Computed values

Crystal & Space group & Case & Theory & Remark & Result \\
\hline
rutile SnO$_2$ & - & W-on-Sn substitution, 1×10²⁰ cm⁻³ of defects in the +2 charge state, neglecting phonon-carrier scattering & PBEsol (partly with r2SCAN force constants) + T-matrix and Boltzmann transport & the same calculation in r2SCAN missed its lab check on dopants that give free carriers; the defect's scattering is probably a little low; the change in the bonds probably reaches beyond the atoms calculated & mean defect scattering rate of 1.5 THz phonons 2.5 ns⁻¹; mean defect scattering rate of 2 THz phonons 56 ns⁻¹; mean defect scattering rate of 3 THz phonons 74 ns⁻¹; mean defect scattering rate of 4 THz phonons 68 ns⁻¹; mean defect scattering rate of 6 THz phonons 76 ns⁻¹; mean defect scattering rate of 8 THz phonons 150 ns⁻¹ \\
amorphous InGaZnO_x (In/Ga/Zn molar ratio 1/1/2) & - & In atom (with a share of the trapped electrons; neighbours O at 2.12, 2.16, 2.19 and 2.48 Å; nearest metal Zn at 2.58 Å; 1.81 Å from the defect) at an O vacancy (charge 0; the missing O was bonded to 3 In and 1 Zn; nearest metals In at 1.8 Å, Zn at 1.8 Å, In at 2.2 Å, In at 2.9 Å and Zn at 3.7 Å) & LAK on r2SCAN geometries & such values missed their lab check, which had only other elements; a learned potential made the glass & ¹¹⁵In nuclear quadrupole coupling constant (C_Q) -324 MHz; η$_Q$ 0.07 \\
first intermediate in the aqueous cleavage of the Si-O bond of Si(OH)3-OSiH3 (a cluster model of SiO2) by water (helped by acetic acid) & - & 3 further explicit waters, etchant at 1 mol/L, associative path; at this point: adduct & ωB97M-V/SMD//B3LYP-D4 & - & Si–O(leaving group) Wiberg bond index 0.61; IAO atomic charge at the Si centre 1.88 e; IAO charge on the leaving O -1.04 e \\
the 180° domain wall on (31-40) in wurtzite SiC & - & an IDB* with a kink every 3½ cells, whose step moves those kinks, at +2% biaxial strain across the polar axis & PBEsol & not checked against measurements & E$_{DW}$ 471.5 mJ/m²; areal energy barrier for rigid domain-wall motion by one step 236.7 mJ/m²; polarization change from one side of the DW to the other 365.3 μC/cm² \\
clean m-HfO$_2$(001) & - & surface O atom (bonded to H and Hf; 0.5 Å above the adsorbate-free surface's top heavy atom) beside reacted EtOH (split into C2H5O (on Hf) and H (on O)), adsorbed at a surface density of 0.95 × 10¹⁴ per cm² & r2SCAN on r2SCAN+rVV10 geometries & the surface is metastable, as it has a lower form; other products may be lower & ground-state QTAIM charge of O -1.32 e; final-state Bader charge of O, including the core-hole charge -0.79 e \\
(0001) face of ruthenium with 25% of its hcp hollows filled by oxygen in a 2×2 superstructure & - & F atom (bonded to Ru of the surface; one of 2 alike) of reacted XeF2 (split into Xe (on Ru) and 2 × F (on Ru)), adsorbed at a surface density of 0.99 × 10¹⁴ per cm² & PBEsol ΔSCF on r2SCAN+rVV10 geometries & its lab check passed, but had no case like this; other products may be lower & F 1s BE (vs. E$_F$, one-point calibration to experiment) 682.19 eV \\
t-phase ZrO$_2$ (P42/nmc) with 3.12% Mg (cation-site basis) and 1.56% compensating O vacancies (O-site basis) & - & on a (001) polar-phase template at 0% epitaxial strain, in its own energetically favored orientation, one Zr$_{31}$MgO$_{63}$ quasirandom configuration & r2SCAN+rVV10 & not checked against measurements & calculated energy band gap (counting any defect levels) 4.47 eV \\
tetragonal P42/nmc phase of Hf$_{0.5}$Zr$_{0.5}$O$_2$ with Al (12.5% of cation sites) and Ge (6.25% of cation sites), charge-balanced by vacancies on 3.12% of the O sublattice & - & zero stress, one Hf$_{13}$Zr$_{13}$Al$_4$Ge$_2$O$_{62}$ special quasirandom structure (SQS) & r2SCAN+rVV10 & not checked against measurements; the tetragonal cell is distorted, and is tetragonal only on average & ⟨ε$_∞$⟩ 4.61 \\
gaseous AlMe2(SMe) & - & name: (methanethiolato)dimethylaluminium & binary-encounter-Bethe (BEB) theory on Hartree-Fock orbitals with an ωB97M-V threshold & not checked against measurements & 70 eV total electron ionisation (EI) cross-section 15.7 Å²; 100 eV total electron ionisation (EI) cross-section 14.9 Å²; 200 eV total electron ionisation (EI) cross-section 11.3 Å²; 500 eV total electron ionisation (EI) cross-section 6.45 Å²; 1000 eV total electron ionisation (EI) cross-section 3.85 Å² \\
tetragonal CuAl$_2$ & I4/mcm & freestanding 0.57 nm (110) film, [001] transport at 300 K, 5-atomic-layer slab with two Al-terminated surfaces, each cleaved 1.35 Å above the underlying Al layer, top side carrying an ordered F adlayer of 4.9 × 10¹⁴ atoms/cm² & PBEsol on rescaled r2SCAN geometries & not checked against measurements & width-normalised ballistic conductance for a chemical potential shift of -0.2 eV 3.48 G₀/nm; width-normalised ballistic conductance for a chemical potential shift of -0.1 eV 4.17 G₀/nm; width-normalised ballistic conductance for a chemical potential shift of +0.1 eV 4.71 G₀/nm; width-normalised ballistic conductance for a chemical potential shift of +0.2 eV 3.76 G₀/nm \\
low-density amorphous InGaZnO$_4$ (4.75 g/cm³) & - & O atom (bonded to 1 In and 3 Zn; 2.94 Å from the defect) at an O vacancy holding two H (charge 0; as two H on metals; the missing O was bonded to 2 In, 1 Ga and 1 Zn; nearest metals Zn at 2.0 Å, Ga at 2.4 Å, In at 2.5 Å, In at 2.5 Å and Ga at 3.3 Å) & r²SCAN & not checked against measurements; a learned potential made the glass; with the core hole its sign may differ & O 1s XPS binding energy shift (initial-state approximation) referenced to the mean of all O sites in the defect-free film -0.25 eV; O 1s binding energy shift in the initial-state approximation, relative to the same atom without the defect -0.01 eV \\
CH$_2$CHOH* on Co(0001) & - & - & optB88-vdW//rev-vdW-DF2 & the same calculation in rev-vdW-DF2 missed its lab check on binding energies & harmonic Gibbs free energy of adsorption at 10 Pa and 200 °C 0.28 eV; harmonic Gibbs free energy of adsorption at 10 Pa and 300 °C 0.55 eV; harmonic Gibbs free energy of adsorption at 10 Pa and 400 °C 0.82 eV \\
amorphous Ga2O3 & - & one H2 molecule, at one cell's bottleneck, in a ring of 5 Ga and 5 O atoms, centred 1.83 Å from the nearest atom of the undisturbed glass, closest contact H to O 1.72 Å & r2SCAN+rVV10 & not checked against measurements; a learned potential made the glass; bonds of the glass change; for the intact gas, which may also react with the glass & activation energy for permeation, from the gas phase to the top of the easiest path through the glass 1.63 eV; migration barrier from the lowest-energy site to the highest saddle point on the most favorable path through the glass 1.40 eV; ZPE correction to the permeation barrier 0.21 eV \\
CCHCHCO* → CHCHC* + CO* on Ir(211) & - & - & rev-vdW-DF2 & not checked against measurements & reaction energy E$_{rxn}$, non-interacting separate adsorbates -1.26 eV \\
Al(CH$_3$)$_2$/Al$_3$Sc(111) with mixed Al/Sc termination & - & - & rev-vdW-DF2 & this method missed its lab check & formation energy referenced to solid Al and gas-phase CH$_4$ and H$_2$ 0.29 eV \\
surface reaction CH$_2$NH$_2$_ads → CH$_2$NH_ads + H_ads on single-crystal Mo(110) & - & - & r2SCAN+rVV10//rev-vdW-DF2 & not checked against measurements & reaction energy E$_{rxn}$, non-interacting separate adsorbates -0.96 eV \\
strontium–osmium neutral-atom pair in isolation & - & head-on impact, CM-frame energies, lowest electronic state obtained & scalar-relativistic r2SCAN & not checked against measurements & distance of closest approach at 300 eV 0.942 Å; distance of closest approach at 1000 eV 0.703 Å; distance of closest approach at 3000 eV 0.517 Å \\
an isolated pair of neutral He and Bi atoms & - & lowest electronic state found, relative to the separate atoms & scalar-relativistic PBE0 & not checked against measurements; lacks spin-orbit coupling, which matters here & V(r = 3.25 Å) 0.038 eV \\
β-ZrF4(-111) & - & reaction ZrCl2* + 2 F* → Zr vacancy + ZrF2Cl2(g) at a top Zr atom (originally bonded to 6 F), 1.80 nm² cell & HSE06-D3(BJ)//r2SCAN+rVV10 & not checked against measurements & E$_{des}$ of the etch product 2.16 eV \\
Si(100)-(2×1)-H phase with all dimers doubly occupied as H–Si–Si–H & - & band of the Si-H stretch of SiH bonded to three Si (one mode per cell) at the reacting site before the step Si-H* + HfCl4 → Si-HfCl3* + HCl, computational cell 1.2 nm² in area & PBEsol & not checked against measurements & out-of-plane IR intensity per cell 13 km/mol \\
amorphous InGaZnO_x (In/Ga/Zn molar ratio 5/1/3) & - & O atom (bonded to 1 Ga and 3 Zn; 3.01 Å from the defect) at an O vacancy holding one H (charge +1; as H on metal; the missing O was bonded to 1 Ga and 2 Zn; nearest metals Ga at 1.9 Å, Zn at 2.0 Å, Zn at 2.3 Å, In at 3.0 Å and Ga at 3.4 Å) & LAK on r2SCAN geometries & such values missed their lab check; a learned potential made the glass & ¹⁷O quadrupole coupling constant (C_Q) -1.37 MHz \\
TiN(111) with NH adsorbed at full coverage in the would-be N positions of the next layer & - & tetrakis(dimethylamido)hafnium adsorbed, surface cell area 0.93 nm², p = 10 Pa & transition-state theory on r2SCAN+rVV10 & not checked against measurements & log10 of the equilibrium fractional coverage by the intact molecule at 250 °C, ignoring reactions -7.5 \\
β-Si3N4 & P63/m & C on N's site next to P on Si's site, charge -1, spin 1/2, on the N site with 3 Si at a mean 1.74 Å, about Cs symmetry, nucleus: N with 2 Si at 1.68 to 1.71 Å and 1 P at 1.82 Å, 1.82 Å from the atom with the most spin, mean of 2 alike & HSE06 & this charge is never the stable one & N$_p$↑ − N$_p$↓ in the atom's PAW sphere 0.075 electrons \\
cubic InP & F$\bar{4}$3m & constant hydrostatic P = 8 GPa, tension ∥ [100], other σ$_{ij}$ relaxed, σ and ε referenced to the state under P alone & PBEsol & past the first instability in r2SCAN & tensile stress (true) at 20% extension 16.0 GPa; tensile stress (true) at 22.5% extension 17.9 GPa; tensile stress (true) at 25% extension 19.2 GPa; tensile stress (true) at 27.5% extension 20.1 GPa; tensile stress (true) at 28.7% extension 20.3 GPa; tensile stress (true) at 30% extension 20.1 GPa \\
a free-standing (001) film of 2 cation layers cut from antipolar orthorhombic (Pbca) ZrO2 & - & indexed on a 10.1 × 5.3 × 5.1 Å cell, bare & LDA on r2SCAN+rVV10 geometries & not checked against measurements & total energy of the corresponding bulk phase relative to the bulk m-phase (P21/c) 26.4 meV per cation \\
the reaction TaI5* + H* → TaI4* + HI* on Si-terminated TaSi2(10-12) & - & - & optB88-vdW//rev-vdW-DF2 & this method puts whole depositions too far uphill & reaction energy E$_{rxn}$, non-interacting separate adsorbates 0.33 eV \\
gaseous SiCl3(NH3) & - & name: amminetrichlorosilicon & CCSD(T)//ωB97X-D3(BJ) & not checked against measurements & vertical ionization energy 7.84 eV; adiabatic ionization potential 5.21 eV; EA_v 1.28 eV; adiabatic electron affinity (AEA) with the anion as a loose complex of fragments 2.91 eV; anion VDE (anion is a weakly bound complex of fragments) 4.04 eV \\
gas-phase reaction Sb(OEt)3 + HF → SbF(OEt)2 + EtOH & - & - & ωB97M(2)//PBE0-D3(BJ) & not checked against measurements & enthalpy of reaction at 298 K -35.5 kJ/mol \\
appearance of I⁺ from gaseous GaF$_2$I under electron impact (co-products: GaF$_2$ + 2 e⁻) & - & - & r2SCAN-D4//ωB97X-D3(BJ) & not checked against measurements & 0 K thermochemical threshold energy 13.28 eV \\
second reaction intermediate of Si–N bond cleavage by H2O, assisted by H$_3$PO$_4$, in the Si(NHSiH$_3$)(OH)$_2$-NHSiH$_3$ cluster model of silicon nitride in water & - & 3 further explicit waters, etchant at 1 mol/L, associative path; at this point: adduct & ωB97M-V/SMD//B3LYP-D4 & - & Si–N(leaving group) Wiberg bond index 0.39; IAO atomic charge at the Si centre 1.79 e; IAO charge on the leaving N -0.93 e \\
AlN & P6$_3$mc & periodically ordered alloy containing 1 B_Al per 2 Al lattice sites, WZ structure, P3m1 AlBN$_2$ cell, charge state q = 0, B substituted on whole (0001) planes, tension ∥ [0001], other σ$_{ij}$ = 0 & r²SCAN & - & transverse strain along [2$\bar{1}$$\bar{1}$0] at 1% tensile strain -0.2 %; transverse strain along [2$\bar{1}$$\bar{1}$0] at 2.5% tensile strain -0.4 %; transverse strain along [2$\bar{1}$$\bar{1}$0] at 5% tensile strain -0.7 %; transverse strain along [2$\bar{1}$$\bar{1}$0] at 7.5% tensile strain -1.0 %; transverse strain along [2$\bar{1}$$\bar{1}$0] at 10% tensile strain -1.2 %; transverse strain along [2$\bar{1}$$\bar{1}$0] at 12.5% tensile strain -1.3 % \\
bare Cu(111) & - & ordered monolayer of the alkyne C6H10 (R-C≡CH → RCC* + ½ H2, R = butyl) & optB88-vdW on rev-vdW-DF2 geometries & this kind of calculation missed its lab check & surface coverage that minimizes the energy per molecule (out of 3.64, 4.55 and 5.21) 3.64 molecules/nm² \\